According to DFT-HSE06, a Si-site vacancy close to the SiO2/Si0.25Ge0.75(001) interface with relaxed Si0.25Ge0.75 (8.0 Å into the Si0.25Ge0.75 from interface 1, at a site bonded to 3 Ge + 1 Si) (remark: one site in one model; one charge is only metastable; includes a wider rearrangement of the stack; not converged with the cell's size; this method missed its lab check) has a thermodynamic charge-state transition energy (-2/-3) from the valence band top of Si0.25Ge0.75 of 0.84 eV, a CTL (-2/-3) depth below the Si0.25Ge0.75 CBM of -0.01 eV, a trap energy E_T − E_V for the -2/-3 transition, with respect to the a-SiO2 valence band of 5.21 eV, an E_C − E_t (-2/-3, a-SiO2) of 2.26 eV, a thermodynamic charge-state transition energy (-3/-4) from the valence band top of Si0.25Ge0.75 of 1.14 eV and a CTL (-3/-4) depth below the Si0.25Ge0.75 CBM of -0.31 eV.